Simulation summary

Within r2SCAN, KPH2 [No. 44] is found to have a lowest zone-center optical phonon frequency (negative if imaginary) of 108.0 cm^-1.

Within PBEsol, Au4TeSe5 [I4/m] (on the lattice of Ag4TeSe5) (remark: doubtful) is found to have a ⟨dNN⟩ of 2.658 Å.

ScAgS2 [No. 5] was studied in r2SCAN, where its atomic volume equals 19.8 Å³/atom.

MgYAuGa [No. 216] (+2% uniaxial strain along [110]) was studied in MACE-MPA-0 (machine-learned potential), where its strain energy per atom equals 1.924 meV atom⁻¹ and its stress along the uniaxial loading direction (positive for tension) equals 1.475 GPa.